Calculated properties

Calculations on GaAlSb₂ in R3m, #160 with DFT (PBE) yield a unit-cell edge length a of 4.399 Å, a cell parameter along the c axis of 21.54 Å, a calculated density of 4.696 g/cm3, an average nearest-neighbor distance ⟨dNN⟩ of 2.692 Å and a minimum distance between any two atoms of 2.692 Å.
With DFT (PBEsol), we obtain for N substituting for O (site 2 of 2) in ScGa2AlO6 in R3 (16.7% N) a unit-cell edge length a of 5.087 Å, a cell parameter along the c axis of 13.50 Å, an average distance from the dopant site to its 4 nearest neighbors of 2.039 Å and an atomic volume change ΔΩ/Ω0 of 2.399 %.
With DFT (PBEsol), we obtain for γ-MoC in P-6m2 a unit-cell edge length a of 2.890 Å, a cell parameter along the c axis of 2.804 Å, a calculated density of 8.841 g/cm3, an average nearest-neighbor distance ⟨dNN⟩ of 2.179 Å and a minimum distance between any two atoms of 2.179 Å. In the lab, MoC (P-6m2) shows a = 2.9 Å (γ, hexagonal) and a density of 8.774 g/cm³ (WC type, 298 K, theoretical, from lattice constants).
Calculations on Pd3Ni4 in R-3m with DFT (PBE) yield a unit-cell edge length a of 2.659 Å and a cell parameter along the c axis of 44.65 Å.
With DFT (PBE), we obtain for hexagonal TaB₂ (ε_biaxial = +0.75%, strain plane (0001)) a unit-cell edge length a of 3.121 Å and a cell parameter along the c axis of 3.305 Å. Experimentally, unstrained TaB2 (hexagonal, P6/mmm) has a = 3.078 Å.
With DFT (PBEsol), we obtain for Fe substituting for V (site 2 of 2) in TaVP2 in C2 (11.1% Fe) a unit-cell edge length a of 4.575 Å, a cell parameter along the b axis of 10.98 Å, a cell parameter along the c axis of 7.173 Å, an average distance from the dopant site to its 6 nearest neighbors of 2.409 Å and an atomic volume change ΔΩ/Ω0 of -0.297 %.
Calculations on gray As in R-3m with PBE+D3(BJ) yield a unit-cell edge length a of 3.787 Å, a cell parameter along the c axis of 10.10 Å, a calculated density of 5.952 g/cm3, an average nearest-neighbor distance ⟨dNN⟩ of 2.535 Å and an average spacing between adjacent layers of 3.366 Å. In experiments on As (R-3m), a = 3.77, c = 10.57 Å (A7, 298 K) and the density is 5.78 g/cm³ (gray, 298 K).
Calculations on HfZrS₂Se₂ in P3m1, #156 with PBE+D3(BJ) yield a unit-cell edge length a of 3.672 Å and a cell parameter along the c axis of 11.81 Å.
With DFT (PBE), we obtain for the point defect Al_Si in PtPdSi in F4̄3m, #216 (1 out of 8) a unit-cell edge length a of 5.742 Å, an average distance from the dopant site to its 8 nearest neighbors of 2.527 Å and an atomic volume change ΔΩ/Ω0 of 0.423 %.
Calculations on PtPdMg2 in C2/m with DFT (PBE) yield a unit-cell edge length a of 8.551 Å, a cell parameter along the b axis of 3.012 Å, a cell parameter along the c axis of 5.272 Å, a calculated density of 8.736 g/cm3, an average nearest-neighbor distance ⟨dNN⟩ of 2.723 Å and a β (conventional cell) of 101.4 degrees.
With DFT (PBEsol), we obtain for a (0001)-oriented slab of CrSn₂ (approximately 7 Å thick) a unit-cell edge length a of 5.248 Å, a cell parameter along the b axis of 9.090 Å, an average nearest-neighbor distance ⟨dNN⟩ of 2.820 Å and a geometric thickness (center to center of the outermost atoms) of 5.255 Å.
With DFT (PBE), we obtain for K₂TaNbO₆ in Pmm2, #25 a unit-cell edge length a of 4.012 Å, a cell parameter along the b axis of 8.026 Å and a cell parameter along the c axis of 4.106 Å.
Calculations on Al substituting for Si (site 2 of 3) in Ge7Si3 in Cm (1 in 9) with DFT (PBE) yield a unit-cell edge length a of 6.977 Å, a cell parameter along the b axis of 4.032 Å, a cell parameter along the c axis of 16.49 Å, an average distance from the dopant site to its 4 nearest neighbors of 2.476 Å and an atomic volume change ΔΩ/Ω0 of 0.755 %.
Calculations on γ-InSe in R3m, #160 with PBE+D3(BJ) yield a unit-cell edge length a of 4.045 Å, a cell parameter along the c axis of 24.83 Å, a calculated density of 5.486 g/cm3, an average nearest-neighbor distance ⟨dNN⟩ of 2.662 Å and a mean interatomic distance between selenium and its 3 nearest neighbouring atoms of 2.662 Å. In the lab, it shows a = 4.015 Å (rhombohedral) and a density of 5.59 g/cm³ (rhombohedral).
With DFT (PBEsol), we obtain for GaAlPSb in P3m1, #156 a unit-cell edge length a of 4.087 Å, a cell parameter along the c axis of 6.778 Å, a calculated density of 4.224 g/cm3, an average nearest-neighbor distance ⟨dNN⟩ of 2.450 Å and a minimum distance between any two atoms of 2.375 Å.
With DFT (PBEsol), we obtain for the point defect Sb_Ge (site 5 of 6) in Sn₂Ge₃ in Cm, #8 (16.7% Sb-doped) a unit-cell edge length a of 14.38 Å, a cell parameter along the b axis of 4.363 Å, a cell parameter along the c axis of 10.63 Å, an average distance from the dopant site to its 4 nearest neighbors of 2.858 Å and an atomic volume change ΔΩ/Ω0 of 6.166 %.